Simulation summary

[mTASK] TiS2 (I41/amd), Mn substituting for Ti, 1 in 8: cell spin magnetic moment = 3 μB, highest spin moment of any atom = 3.476 μB
[DFT-HSE06] trigonal Se, substitutional Ge impurity, doped with 5.56% germanium: calculated gap between the highest occupied and lowest unoccupied levels = 0.000 eV
[DFT-HSE06] Ta5Ru6Pt (010) (Immm), 10.2 Å slab: calculated band gap = 0.00 eV
[DFT-r2SCAN] ScRh2PtB (P4/mmm), neutral Rh antisite on the Pt site, pure-element reservoirs, 30-atom supercell: energy of formation = 0.15 eV
[HSE06+D3(BJ)] ZrSnS2Se2 (C2/m), substitutional Bi impurity at the Se site (next to 1 Sn and 2 Zr), 1/8 substitution: calculated gap between the highest occupied and lowest unoccupied levels = 0.000 eV
[PET-OMAD-S (machine-learned potential)] Mg2ZrPt3 (P-3m1), neutral Pt vacancy defect (next to 5 Mg and 3 Zr), pure-element reservoirs, 36-atom supercell: energy of formation = 1.66 eV
[DFT-PBEsol] Ni2In3 (P-3m1), substitutional Au impurity at the Ni site, 1/12 substitution: substitution energy = 0.23 eV
[DFT-HSE06] VTaO4 (I-4m2), neutral Ta vacancy, 30-atom cell, from the pure elements (remark: doubtful: it includes the strain energy of another functional's geometry): energy of formation = 7.61 eV
[DFT-PBEsol] ordered ZnS0.4Se0.6 (Cm): unit cell dimension a = 6.760 Å, unit-cell edge length b = 3.903 Å, length of lattice vector c = 16.10 Å
[r²SCAN+D3(BJ)] MgAg2GeS4 (Pmn21), substitutional Si impurity at the Ge site, 1/4 substitution: calculated largest spacing between adjacent energy levels near the Fermi level = 1.719 eV, calculated gap between the highest occupied and lowest unoccupied levels = 1.719 eV
[HSE12s] CaCuSn (Pnma), substitutional Pb impurity at the Sn site, 1/8 substitution: mean density of states in a window of roughly ±0.4 eV centred on EF = 0.362 states/eV per atom
[r²SCAN+SOC] WGe2 (101) (I4/mmm), 12.3 Å slab: mean density of states in a window of roughly ±0.2 eV centred on EF = 0.379 states/eV per atom